Computed values

We ran r2SCAN+rVV10 on O3 on an initially clean (110) surface of GaAs (coverage 0.74 per nm², intact) (remark: at best metastable, as a reacted form is lower in r2SCAN+rVV10; a bond of the surface opens) and found that its net charge of the adsorbed species by Bader partitioning is -1.37 e and its change in vacuum level on adsorption is 0.16 eV.
When SiH3 on Si-precovered (8.8 nm⁻²), Si-terminated C54-TiSi2(111) (1.36 nm² cell) is calculated with rev-vdW-DF2, the net charge of the adsorbed species by Bader analysis is 0.22 e, the Δφ on adsorption is -0.22 eV and the highest harmonic vibrational frequency of the adsorbate is 2164 cm⁻¹.
When the Mo(CO)(NO) adsorbate on Mo(321) is calculated with rev-vdW-DF2 (remark: some starts fell apart, so it may be short-lived), the net charge of the adsorbed species by Bader analysis is -1.92 e, the ΔWF on adsorption, 1.11 nm² per adsorbate is 0.43 eV and the highest harmonic vibrational frequency of the adsorbate is 1103 cm⁻¹.
When NEtMe2 adsorbed on hydroxylated α-Al2O3(0001), with 15.3 bridging OH per nm² (coverage 0.73 per nm², intact) is calculated with r2SCAN+rVV10, the net charge of the adsorbed species by Bader partitioning is 0.03 e and the change in vacuum level on adsorption is -0.16 eV.
When TiCl4 adsorbed on zinc-blende ZnS(110), with one H2S for each top Zn, a third of them split into SH and H (coverage 0.82 per nm², intact) is calculated with r2SCAN+rVV10, the net charge of the adsorbed species by Bader partitioning is -0.17 e and the change in vacuum level on adsorption is 0.72 eV.
We ran rev-vdW-DF2 on Me-amd adsorbed on Ru(10-11) (Me-amd: N,N'-dimethylacetamidinate) and found that its net charge of the adsorbed species by Bader analysis is -0.61 e, its ΔWF on adsorption, 0.93 nm² per adsorbate is -1.30 eV and its highest harmonic vibrational frequency of the adsorbate is 3037 cm⁻¹.
When Mo(OH)/t-MoSi2(112) (Si-terminated) is calculated with rev-vdW-DF2, the net charge of the adsorbed species by Bader analysis is 0.15 e, the ΔWF on adsorption, 1.24 nm² per adsorbate is -0.25 eV and the highest harmonic vibrational frequency of the adsorbate is 3718 cm⁻¹.
When cyclic CH2CHCHCHCHCH adsorbed on Si-terminated Mo3Si(110) is calculated with rev-vdW-DF2, the net charge of the adsorbed species by Bader analysis is -1.25 e, the ΔWF on adsorption, 1.35 nm² per adsorbate is -0.57 eV and the highest harmonic vibrational frequency of the adsorbate is 3094 cm⁻¹.